{"compound": "4H-SiC", "system": "vanadium at the silicon position complexed with arsenic at the silicon position, in its lowest form at each charge", "method": "HSE06", "remark": "not checked against measurements", "thermodynamic transition level ε(+1/0) relative to the valence band maximum at a hydrostatic volumetric strain of -1.5% [eV]": 1.606, "thermodynamic transition level ε(+1/0) relative to the valence band maximum at a hydrostatic volumetric strain of +1.5% [eV]": 1.506, "(+1/0) charge transition level above the VBM at -2% biaxial strain in the (001) plane [eV]": 1.598, "(+1/0) charge transition level above the VBM at +2% biaxial strain in the (001) plane [eV]": 1.347, "thermodynamic transition level (+1/0) relative to the valence band maximum, uniaxial stress along [100] giving -1% strain, energetically preferred orientation [eV]": 1.522, "thermodynamic transition level (+1/0) relative to the valence band maximum, uniaxial stress along [100] giving +1% strain, energetically preferred orientation [eV]": 1.506}
{"compound": "low quartz (SiO2)", "system": "(Ga(Si)–C(O)) defect complex, in its lowest form at each charge", "method": "HSE06", "remark": "the supercell may bias an open shell's anisotropy; not checked against measurements", "thermodynamic transition level ε(0/-1) relative to the valence band maximum at a hydrostatic volumetric strain of -1.5% [eV]": 4.093, "thermodynamic transition level ε(0/-1) relative to the valence band maximum at a hydrostatic volumetric strain of +1.5% [eV]": 3.911, "(0/-1) charge transition level above the VBM at -2% biaxial strain in the (001) plane [eV]": 4.413, "(0/-1) charge transition level above the VBM at +2% biaxial strain in the (001) plane [eV]": 3.490, "thermodynamic transition level (0/-1) relative to the valence band maximum, uniaxial stress along [100] giving -1% strain, energetically preferred orientation [eV]": 4.167, "thermodynamic transition level (0/-1) relative to the valence band maximum, uniaxial stress along [100] giving +1% strain, energetically preferred orientation [eV]": 3.936}